Calculated properties

crystal & space group & method & result \\
\hline
Ti₃GaC₂(0001) slab & No. 194 & GGA-PBEsol & surface energy 2.2 J m-2 \\
Pd₇Au₅ & No. 12 & r²SCAN & shear modulus μ 34 GPa; Young's modulus of elasticity 96 GPa \\
Ba₂₄MnZr₅O₃₆ & No. 147 & r²SCAN & shear modulus μ 39 GPa; Young's modulus of elasticity 101 GPa \\
SrLaPt₂P₂ & No. 194 & r²SCAN & net magnetic moment μ 0.0 μB per atom \\
NiRh₂Zn₃ & No. 164 & r2SCAN+rVV10 & ΔEf -0.4 eV per atom \\
CdGaPS & No. 160 & r²SCAN & V/N 22 A^3/atom \\
Hf₃TaC₄ & No. 166 & r²SCAN & Wulff shape elongation 1; flatness of the Wulff polyhedron 1; fractional area of the dominant set of symmetry-equivalent faces on the Wulff polyhedron 100 %; weighted surface energy of the Wulff shape 1.761 J m-2; formation energy of a 5 nm nanoparticle -0.813 eV per atom; equilibrium morphology sphericity 0.81 \\
AgCuGa₂Te₂Se₂(121̄) slab & No. 5 & r2SCAN+rVV10 & surface energy 0.5 J m-2 \\